According to r2SCAN ΔSCF on r2SCAN+rVV10 geometries, a C atom (in a molecule with no bond to the surface; bonded to 3 H and C; one of 3 alike) of intact adsorbed tBuCOOH on α-cristobalite SiO2(101) with 2.4 OSiMe3 and 2.4 OH per nm² (coverage 0.61 per nm²) (remark: its lab check passed, but had no case like this; one of several forms of this termination; at best metastable, as a reacted form is lower) has a core-level C 1s binding energy (from the vacuum level of the adsorbate-free surface, calibrated to one measured line) of 289.85 eV.
According to PBEsol ΔSCF on r2SCAN+rVV10 geometries, a C atom (bonded to 3 H and O) of intact adsorbed MeOH on hydroxyl-covered α-Al2O3(0001) bearing 5.1 bridging and 5.1 terminal OH per nm² (θ = 0.73 nm⁻²) (remark: a bond of the surface opens) has a core-level C 1s binding energy (from the vacuum level of the adsorbate-free surface, calibrated to one measured line) of 292.84 eV.